{"formula": "α-AlF3(11-20)", "case": "reaction AlCl3* → Al vacancy + AlCl3(g) at a top Al atom (originally bonded to 5 F), lateral cell area of 1.39 nm²", "xc": "RPBE//r2SCAN+rVV10", "remark": "not checked against measurements; a state may be metastable", "energy required for desorption of the etch product [eV]": 0.39}
{"formula": "bare Cr2O3(01-12) surface", "case": "reaction Cr(hfac)3* + 3 H* (on O) → Cr vacancy holding 3 H + Cr(hfac)3(g) at a top Cr atom (originally bonded to 5 O), lateral cell area of 1.32 nm²", "xc": "r2SCAN+rVV10", "remark": "not checked against measurements; a state may be metastable; crowded by its periodic images", "energy required for desorption of the etch product [eV]": 4.97}
{"formula": "CoCl2 (10-14)", "case": "reaction Co(CH3)2* → Co vacancy + Co(CH3)2(g) at a top Co atom (originally bonded to 5 Cl), lateral cell area of 1.49 nm²", "xc": "RPBE//r2SCAN+rVV10", "remark": "not checked against measurements; its electronic state is in doubt", "energy required for desorption of the etch product [eV]": 1.39}
{"formula": "a-HfO2 with 6.7 F/nm²", "case": "reaction Hf(hfac)* + 3 F* → Hf vacancy + HfF3(hfac)(g) at a top Hf atom (originally bonded to 5 F and 1 O), lateral cell area of 1.19 nm²", "xc": "RPBE//r2SCAN+rVV10", "remark": "not checked against measurements; a state may be metastable; one patch of a glass that a learned potential made; the surface is metastable, as it has a lower form", "energy required for desorption of the etch product [eV]": 0.83}
{"formula": "YF3 (010)", "case": "reaction Y(OCH3)3* → Y vacancy + Y(OCH3)3(g) at a top Y atom (originally bonded to 8 F), lateral cell area of 1.66 nm²", "xc": "r2SCAN+rVV10", "remark": "not checked against measurements; a state may be metastable", "energy required for desorption of the etch product [eV]": 6.41}
{"formula": "fluorinated β-Ga2O3(010), with 11.6 F per nm²", "case": "reaction GaBr* + 2 F* → Ga vacancy + GaF2Br(g) at a top Ga atom (originally bonded to 3 F and 2 O), 1.37 nm² cell", "xc": "rev-vdW-DF2//r2SCAN+rVV10", "remark": "not checked against measurements; the surface is metastable, as it has a lower form", "energy required for desorption of the etch product [eV]": 4.02}
{"formula": "F-terminated m-ZrO2(-111) (18.0 F nm⁻²)", "case": "reaction ZrI4* → Zr vacancy + ZrI4(g) at a top Zr atom (originally bonded to already come out onto the surface, 6.4 Å from its site, and has 6 F), reconstructed surface, 1.33 nm² cell", "xc": "r2SCAN+rVV10", "remark": "not checked against measurements; a state may be metastable; includes a rearrangement of the surface; the surface has many rebuilt forms, and lower ones may exist; the surface is metastable, as it has a lower form", "energy required for desorption of the etch product [eV]": 2.08}
{"formula": "NiCl2(10-14)", "case": "reaction Ni(PMe3)2* + 2 Cl* → Ni vacancy + NiCl2(PMe3)2(g) at a top Ni atom (originally bonded to 5 Cl), 1.44 nm² cell", "xc": "HSE06-D3(BJ)//r2SCAN+rVV10", "remark": "not checked against measurements; another spin state is close in energy", "energy required for desorption of the etch product [eV]": 1.95}
{"formula": "fluorinated α-Al2O3(0001), with 10.2 F per nm²", "case": "reaction Al(NMe2)* + 2 F* → Al vacancy + AlF2(NMe2)(g) at a top Al atom (originally bonded to 3 F and 3 O), in a rebuilt form of the surface, 1.37 nm² cell", "xc": "rev-vdW-DF2//r2SCAN+rVV10", "remark": "not checked against measurements; the starting site has a lower form; the surface has many rebuilt forms, and lower ones may exist", "energy required for desorption of the etch product [eV]": 4.86}
{"formula": "fluorinated (111) surface of cubic bixbyite Y2O3, 3.1 F atoms/nm²", "case": "reaction Y(CH3)3* → Y vacancy + Y(CH3)3(g) at a top Y atom (originally bonded to 3 O and 3 F), lateral cell area of 1.94 nm²", "xc": "RPBE//r2SCAN+rVV10", "remark": "not checked against measurements; a state may be metastable", "energy required for desorption of the etch product [eV]": 4.73}
{"formula": "HfF4(100)", "case": "reaction Hf(SCH3)2* + 2 F* → Hf vacancy + HfF2(SCH3)2(g) at a top Hf atom (originally bonded to 6 F), 1.52 nm² cell", "xc": "r2SCAN+rVV10", "remark": "not checked against measurements; a state may be metastable", "energy required for desorption of the etch product [eV]": 4.10}
{"formula": "In2O3 (bixbyite), (111) surface, no adsorbates", "case": "reaction In(tfac)3* + 3 H* (on O) → In vacancy holding 3 H + In(tfac)3(g) (tfac = trifluoroacetylacetonate) at a top In atom (originally bonded to 5 O), lateral cell area of 1.78 nm²", "xc": "HSE06-D3(BJ)//r2SCAN+rVV10", "remark": "not checked against measurements; a state may be metastable; crowded by its periodic images", "energy required for desorption of the etch product [eV]": 3.68}
{"formula": "amorphous AlOF", "case": "reaction Al(NMe2)* + 2 F* → Al vacancy + AlF2(NMe2)(g) at a top Al atom (originally bonded to 4 F and 2 O), in a rebuilt form of the surface, 1.39 nm² cell", "xc": "HSE06-D3(BJ)//r2SCAN+rVV10", "remark": "not checked against measurements; one site of one small amorphous model", "energy required for desorption of the etch product [eV]": 5.45}
{"formula": "GaF3(01-12) slab at its fivefold-coordinated site", "case": "reaction GaI2* + F* → Ga vacancy + GaFI2(g) at a top Ga atom (originally bonded to 5 F), lateral cell area of 2.01 nm²", "xc": "HSE06-D3(BJ)//r2SCAN+rVV10", "remark": "not checked against measurements; a state may be metastable", "energy required for desorption of the etch product [eV]": 3.33}
{"formula": "ZnF2 (110)", "case": "reaction Zn(py)2* + 2 F* → Zn vacancy + ZnF2(py)2(g) (py = pyridine) at a top Zn atom (originally bonded to 5 F), lateral cell area of 1.65 nm²", "xc": "rev-vdW-DF2//r2SCAN+rVV10", "remark": "not checked against measurements; a state may be metastable", "energy required for desorption of the etch product [eV]": 3.36}
{"formula": "CuCl2(001)", "case": "reaction Cu(CH3)2* → Cu vacancy + Cu(CH3)2(g) at a top Cu atom (originally bonded to 4 Cl), 1.67 nm² cell", "xc": "rev-vdW-DF2//r2SCAN+rVV10", "remark": "not checked against measurements; a lower magnetic state may exist; a state may be metastable; an electron also moves, which the equation doesn't show; its electronic state is in doubt", "energy required for desorption of the etch product [eV]": 3.19}
{"formula": "F-terminated m-ZrO2(-111) (18.0 F nm⁻²)", "case": "reaction Zr(CH3)* + 3 F* → Zr vacancy + ZrF3(CH3)(g) at a top Zr atom (originally bonded to already come out onto the surface, 6.4 Å from its site, and has 6 F), reconstructed surface, 1.33 nm² cell", "xc": "ωB97M-V//r2SCAN+rVV10", "remark": "not checked against measurements; includes a rearrangement of the surface; the surface has many rebuilt forms, and lower ones may exist; the surface is metastable, as it has a lower form", "energy required for desorption of the etch product [eV]": 2.52}
{"formula": "ScF3(100) slab at its fivefold-coordinated site", "case": "reaction Sc(acac)3* → Sc vacancy + Sc(acac)3(g) at a top Sc atom (originally bonded to 5 F), lateral cell area of 1.62 nm²", "xc": "rev-vdW-DF2//r2SCAN+rVV10", "remark": "not checked against measurements; a state may be metastable; includes a rearrangement of the surface; the vacancy's form may be peculiar to r2SCAN+rVV10", "energy required for desorption of the etch product [eV]": 2.44}
{"formula": "β-ZrF4(100) slab", "case": "reaction ZrH* + 3 F* → Zr vacancy + ZrHF3(g) at a top Zr atom (originally bonded to 6 F), lateral cell area of 1.54 nm²", "xc": "rev-vdW-DF2//r2SCAN+rVV10", "remark": "not checked against measurements", "energy required for desorption of the etch product [eV]": 2.55}
{"formula": "LaF3 (0001)", "case": "reaction La(en)* + 3 F* → La vacancy + LaF3(en)(g) (en = ethylenediamine) at a top La atom (originally bonded to 9 F), lateral cell area of 1.33 nm²", "xc": "HSE06-D3(BJ)//r2SCAN+rVV10", "remark": "not checked against measurements", "energy required for desorption of the etch product [eV]": 5.93}
{"formula": "bare Cu2O(111)", "case": "reaction Cu(OCH3)* + H* (on O) → Cu vacancy holding 1 H + Cu(OCH3)(g) at a top Cu atom (originally bonded to 1 O), 1.24 nm² cell", "xc": "RPBE//r2SCAN+rVV10", "remark": "not checked against measurements; its electronic state is in doubt", "energy required for desorption of the etch product [eV]": 2.04}
{"formula": "HfF4(100)", "case": "reaction Hf(C2H5)2* + 2 F* → Hf vacancy + HfF2(C2H5)2(g) at a top Hf atom (originally bonded to 6 F), 1.52 nm² cell", "xc": "ωB97M-V//r2SCAN+rVV10", "remark": "not checked against measurements", "energy required for desorption of the etch product [eV]": 3.52}
{"formula": "fluorinated rutile SnO2(110), with 9.3 F per nm²", "case": "reaction SnH2* + 2 F* → Sn vacancy + SnH2F2(g) at a top Sn atom (originally bonded to 5 O and 1 F), 1.29 nm² cell", "xc": "rev-vdW-DF2//r2SCAN+rVV10", "remark": "not checked against measurements; a state may be metastable; sensitive to the slab's thickness", "energy required for desorption of the etch product [eV]": 2.55}
{"formula": "pristine (0001) facet of h-La2O3", "case": "reaction La(hfac)3* + 3 H* (on O) → La vacancy holding 3 H + La(hfac)3(g) at a top La atom (originally bonded to 6 O), lateral cell area of 1.20 nm²", "xc": "r2SCAN+rVV10", "remark": "not checked against measurements; a state may be metastable; crowded by its periodic images", "energy required for desorption of the etch product [eV]": 5.38}